molecular H₂ interstitial defect in a-InGaZnO₄ cooled at a rate of 3 K ps⁻¹, mean of void-adjacent sites / HSE06 (relaxed in HSE06) + transition-state theory with r²SCAN prefactors (remark: a learned potential made the glass; not checked against measurements) / log10 of the rate per second for H₂ converting to one H on a metal site and a hydroxyl, lowest-barrier path, charge 0, at 100 °C 4.8 / log10 of the rate per second for H₂ converting to one H on a metal site and a hydroxyl, lowest-barrier path, charge 0, at 250 °C 6.9 / log10 of the rate per second for H₂ converting to one H on a metal site and a hydroxyl, lowest-barrier path, charge 0, at 400 °C 8.1
H at an O vacancy site in amorphous In Ga oxide with In and Ga in the atomic ratio 3:1, avg. over sites / HISS + transition-state theory with r²SCAN prefactors (remark: a learned potential made the glass; not checked against measurements; in r2SCAN it would probably ionise first at some sites) / order of magnitude (log10) of the per-second rate of the lowest-barrier hop from H on metal to hydroxyl at 100 °C, charge +1 -5.1 / order of magnitude (log10) of the per-second rate of the lowest-barrier hop from H on metal to hydroxyl at 250 °C, charge +1 0.1 / order of magnitude (log10) of the per-second rate of the lowest-barrier hop from H on metal to hydroxyl at 400 °C, charge +1 3.1
oxygen vacancy (V_O) in amorphous indium zinc oxide with In:Zn = 1:2, avg. over sites / HSE06 (relaxed in HSE06) + transition-state theory with r²SCAN prefactors (remark: a learned potential made the glass; not checked against measurements) / common logarithm of the vacancy jump frequency in s⁻¹ over the lowest barrier, charge state +2, at 100 °C 6.8 / common logarithm of the vacancy jump frequency in s⁻¹ over the lowest barrier, charge state +2, at 250 °C 8.6 / common logarithm of the vacancy jump frequency in s⁻¹ over the lowest barrier, charge state +2, at 400 °C 9.6
amorphous gallium zinc oxide (Ga:Zn = 2:1 in atomic ratio) with interstitial hydrogen, avg. over sites / HISS + transition-state theory with r²SCAN prefactors (remark: a learned potential made the glass; not checked against measurements; in r2SCAN it would probably ionise first at some sites) / base-10 logarithm of the transition-state-theory rate (per second) of the lowest-barrier H hop between metal neighbors, q = -1, 100 °C 1.2 / base-10 logarithm of the transition-state-theory rate (per second) of the lowest-barrier H hop between metal neighbors, q = -1, 250 °C 4.6 / base-10 logarithm of the transition-state-theory rate (per second) of the lowest-barrier H hop between metal neighbors, q = -1, 400 °C 6.4
amorphous gallium zinc oxide (Ga:Zn = 5:1 in atomic ratio) with interstitial hydrogen, avg. over sites / r²SCAN + transition-state theory (remark: a learned potential made the glass; not checked against measurements) / order of magnitude (log10) of the per-second rate of the lowest-barrier hop from H on metal to hydroxyl at 100 °C, charge -1 -2.3 / order of magnitude (log10) of the per-second rate of the lowest-barrier hop from H on metal to hydroxyl at 250 °C, charge -1 2.1 / order of magnitude (log10) of the per-second rate of the lowest-barrier hop from H on metal to hydroxyl at 400 °C, charge -1 4.6
two H trapped at one O vacancy in amorphous In–Ga–Zn–O with an In:Ga:Zn cation ratio of 1:1:2, avg. over sites / HSE06 + transition-state theory with r²SCAN prefactors (remark: a learned potential made the glass; not checked against measurements; in r2SCAN it would probably ionise first at some sites) / lg of the lowest-barrier 2 metal–H → metal–H + hydroxyl rate in s⁻¹, 0 charge state, 100 °C -0.6 / lg of the lowest-barrier 2 metal–H → metal–H + hydroxyl rate in s⁻¹, 0 charge state, 250 °C 3.3 / lg of the lowest-barrier 2 metal–H → metal–H + hydroxyl rate in s⁻¹, 0 charge state, 400 °C 5.5